Crystal & Symmetry & Case & Theory & Surface energy [J/m²] \\
\hline
(010)-oriented Co$_3$Si$_5$ surface & C2/m, no. 12 & ISPIN = 1 & r2SCAN & 1.74 \\